{"formula": "Rh adatom on a free-standing 1H-MoSe2 monolayer with a V_Se2 column vacancy (top and bottom Se of the same column missing)", "xc": "HSE06+rVV10 on r2SCAN+rVV10 geometries", "remark": "not checked against measurements; the saddle is unconfirmed; leaving the opening costs more", "ΔE‡ for passage through the sheet, relative to the landing site [eV]": 1.50}
{"formula": "ZnO (wurtzite), Sr content 25% of cation sites", "case": "zero stress, one Zn36Sr12O48 special quasirandom structure (SQS)", "xc": "r²SCAN", "remark": "not checked against measurements", "static dielectric constant in the c-plane, strain-clamped": 9.65, "static k value along c at fixed strain": 11.12}
{"formula": "gas-phase reaction Si(CH3)3(N(CH3)2) + cyclo[NHSiH2NHSiH2] → Si(CH3)3(cyclo[NSiH2NHSiH2]) + HN(CH3)2", "case": "second reactant: a molecular model of a silazane ring of two Si; surface modeled: silicon nitride", "xc": "PBE0-D3(BJ)//ωB97X-D3(BJ)", "remark": "not checked against measurements; a structure keeps a stray imaginary mode", "ΔH of reaction at 298 K [kJ/mol]": -30.4}
{"formula": "freestanding (10-10)-oriented film of wurtzite GaN (P63mc, 6 cation layers thick)", "case": "(2×1) surface cell of 33 Å², 5 H2O adsorbed per side", "xc": "r2SCAN+rVV10", "remark": "not checked against measurements", "average Bader charge of 3-fold coordinated surface O [e]": -1.30, "⟨d_M–OH⟩ for 1-coordinate surface OH [Å]": 1.81, "average q_Bader of surface OH bound to 1 cation [e]": -0.65, "average charge from Bader analysis for surface H2O not attached to any cation [e]": -0.02}
{"formula": "AlH/Al3Ta(110) (Al-terminated)", "xc": "rev-vdW-DF2", "net Bader charge of the adsorbate [e]": -0.43, "adsorption-induced work function change at a coverage of one adsorbate per 1.4 nm² [eV]": 0.14, "highest unscaled harmonic adsorbate frequency ω_max [cm^-1]": 1255}
{"formula": "Ba-doped m-ZrO2 (P21/c), 3.12 cat% Ba, with 1.56% compensating O vacancies", "case": "in-plane lattice fixed to the polar phase's (111) plane at +2% biaxial strain, most stable orientation of this phase, one Zr31BaO63 special quasirandom structure", "xc": "r²SCAN", "remark": "not checked against measurements", "calculated electronic band gap (counting any defect levels) [eV]": 4.25}
{"formula": "the gas-phase dissociation TeH(OSiMe3) → TeH + OSiMe3", "xc": "r2SCAN-D4//ωB97X-D3(BJ)", "remark": "not checked against measurements", "energy required to break the bond at T = 0 K [eV]": 2.45}
{"formula": "sphalerite (zinc(II) sulfide)", "case": "antimony at the sulfur position (Sb_S)", "xc": "r²SCAN", "Bader charge of the Sb atom in charge state +1 [e]": -0.14, "Bader charge of the Sb atom in charge state -1 [e]": -0.57}
{"formula": "third transition state in the aqueous cleavage of the Si-O bond of Si(OSiH3)2(OH)-OSiH3 (a cluster model of SiO2) by water (helped by F⁻)", "case": "3 further explicit waters, etchant at 1 mol/L, associative path; at this point: H transfer", "xc": "ωB97M-V/SMD//B3LYP-D4", "Si(central)–O(leaving) Wiberg index": 0.42, "IAO atomic charge at the Si centre [e]": 1.86, "IAO charge on the leaving O [e]": -0.90}
{"formula": "a single Ir adatom on graphene", "xc": "transition-state theory on r2SCAN+rVV10", "remark": "this method missed its lab check on barriers", "Γ_hop per path in the easiest direction at 25 °C [s⁻¹]": 3.9e+10}
{"formula": "InGaZnO4 in a low-density amorphous state at 5.53 g/cm³", "case": "Ga atom (bonded to 4 O; 3.77 Å from the defect) at an O vacancy (charge +2; the missing O was bonded to 1 In, 1 Ga and 2 Zn; nearest metals Ga at 2.4 Å, In at 2.5 Å, Zn at 2.5 Å, Zn at 2.8 Å and Ga at 3.2 Å)", "xc": "LAK on r2SCAN geometries", "remark": "such values missed their lab check; a learned potential made the glass", "⁷¹Ga quadrupole coupling C_Q (eQV_zz/h) [MHz]": 22.1}
{"formula": "gaseous SeHEt", "case": "name: ethylhydridoselenium", "xc": "CCSD(T)//ωB97X-D3(BJ)", "remark": "not checked against measurements; the ion is at best metastable", "adiabatic EA with the anion optimized to a complex of weakly interacting fragments [eV]": -0.33, "E(neutral) − E(anion) at the optimised anion geometry (weakly bound fragments) [eV]": 2.28}
{"formula": "clean α-Al2O3(0001) surface", "case": "N atom (in C3H8N; bonded to 2 C, and to Al of the surface) of the adsorbed product of the step Hf(NEtMe)4 → Hf(NEtMe)3* + NEtMe*, coverage 0.73 × 10¹⁴ cm⁻²", "xc": "r2SCAN ΔSCF on r2SCAN+rVV10 geometries", "remark": "its lab check passed, but had no case like this; the product may have lower forms", "N 1s XPS binding energy referred to the vacuum level of the surface before adsorption and calibrated to a single measured peak [eV]": 401.41}
{"formula": "Be-doped m-ZrO2 (P21/c), 9.38 cat% Be, with 4.69% compensating O vacancies", "case": "zero stress, one Zr29Be3O61 special quasirandom structure (SQS)", "xc": "GGA-PBEsol", "remark": "not checked against measurements; a more distorted form of the stress-free polar phase is lower", "ΔE relative to the polar Pca2_1 phase [meV per formula unit]": -62.4}
{"formula": "Zn–F bond scission of ZnF* to Zn* + F* over Ru(0001)", "xc": "harmonic transition-state theory on rev-vdW-DF2", "remark": "this method missed its lab check on barriers", "log10(k_f/s⁻¹) at 200 °C": 8.5, "log10(k_f/s⁻¹) at 300 °C": 9.1, "log10(k_f/s⁻¹) at 400 °C": 9.6, "log10(k_rev/s⁻¹) at 300 °C, per site at unit coverages": 10.8}
{"formula": "wurtzite ZnO with Se on 2.08% of the anion sites", "case": "stress-free, Zn48O47Se cell", "xc": "r2SCAN+rVV10", "volumetric mass density [g/cm^3]": 5.787, "effective polar optical phonon frequency in the plane normal to c [cm^-1]": 399, "effective polar phonon frequency along c [cm^-1]": 377}